1. Bi(OH)2(H2O)4+ = Bi(OH)3(H2O) + 2 H2O + H+ (aqueous): PBE0-D3(BJ)/SMD//B3LYP-D4 with 12 explicit outer waters (remark: the same calculation in ωB97M-V/SMD missed its lab check; the method's mean absolute error on like measurements is 2.2 log units) −log₁₀ Ka (T = 25 °C) 4.8